crystal & case & functional & remark & ground-state QTAIM charge of Cl [e] & Bader atomic charge q(Cl) in the core-hole final state, hole charge counted [e] & gain in QTAIM electron population of the adsorbate due to the core hole (exaggerates the charge transfer) & initial-state Cl 2p3/2 CLS range over like atoms (max − min) [eV] \\
\hline
bare m-HfO$_{2}$($\bar{1}$11) surface & Cl atom (in Cl5W; bonded to W, and to Hf of the surface; one of 2 alike) of reacted WCl6 (split into Cl5W (on Hf and O) and Cl (on Hf)), 0.76 nm⁻² coverage & r2SCAN on r2SCAN+rVV10 geometries & other products may be lower & -0.56 & 0.04 & 0.18 & 0.19 \\